compound; space group; functional; reflectance at a wavelength of 450 nm [%]; reflectance at a wavelength of 550 nm [%]; reflectance at a wavelength of 633 nm [%]; reflectance at a wavelength of 650 nm [%]
TiCeGe; I4/mmm; r²SCAN; 43; 46; 49; 49
Au2PdLa8; C2/m; r²SCAN; 60; 66; 67; 67
Al7Cu; Fm-3m; r²SCAN; 85; 84; 82; 82
NpAlBa2S6; Fm-3m; r²SCAN; 24; 24; 21; 21
SrPt2SnSi; P4/nmm; r²SCAN; 56; 60; 63; 63
Be2CuNi3; P4/mmm; r²SCAN; 57; 63; 65; 65
Al3Tb; R-3m; r²SCAN; 61; 60; 61; 61
Ni5GeSb; P4/mmm; r²SCAN; 50; 61; 65; 66